Task: estimate the HSE06 result for Sr9Dy4Ga2O18 (space group P-3c1) (remark: 4f levels left out).
Answer: computed Eg 4.96 eV

Q: What does r2SCAN give for Th2Ir2In (space group P4/mbm)?
A: The crystallographic density Dx is 13.83 g cm⁻³, the E_compound − E_competing phases is 31 meV per atom, the cohesive energy per atom is 6.63 eV per atom and the D(EF) is 0.58 per eV per atom.

Q: What does PBE give for Be13C5N2 (space group I-4m2)?
A: The E_f is -0.39 eV per atom.

Task: estimate the r2SCAN+U result for LiCrO(SO4) (space group C2/c).
Answer: net spin moment 0.00 μB/atom